DFT results

Formula, Symmetry, Case, Theory, Strain energy [meV/atom], Average in-plane stress (tensile positive) [GPa]
A15 V₃Sn, "Pm-3n, cubic", "+1.5% biaxial strain in the (001) plane, other dimensions held", PET-OMat-S (machine-learned potential), 6.299, 4.242